Calculated properties

At the hybrid DFT (HSE06) level, a Si atom (bonded to 3 O at 1.66 to 1.70 Å and 1 Si at 2.39 Å; 1.5 Å from the defect's centre; 1.9 Å into the amorphous SiO2 from the interface) at an O vacancy (charge 0; 3.1 Å into the amorphous SiO2 from the interface) in a stack of heterostructure of SiO2 on 4H-SiC with (11-20) substrate orientation (remark: one small model of the interface) shows an intrinsic-atomic-orbital (IAO) charge of Si (ground state) of 1.29 e.
At the hybrid DFT (HSE06) level, a Si atom (bonded to 3 O at 1.63 to 1.64 Å and 1 Si at 2.32 Å; bonded to the added O; 0.3 Å into the Si from the interface) at a regular Si-Si bond with added O (charge 0; 1.5 Å into the Si from the interface) in a stack of SiO2 on (001) silicon (model 3) (remark: one small model of the interface) shows an intrinsic-atomic-orbital (IAO) charge of Si (ground state) of 1.44 e.
At the hybrid DFT (HSE06) level, a Si atom (bonded to 1 O at 1.60 Å and 2 Si at 2.27 Å; 0.0 Å from the defect's centre; 1.1 Å into the Si from the interface) at a Si dangling bond (backed by two Si and one O) (charge +1; 1.1 Å into the Si from the interface) in a stack of HfSiO4 on Si(001) (remark: one small model of the interface) shows an intrinsic-atomic-orbital (IAO) charge of Si (ground state) of 0.82 e.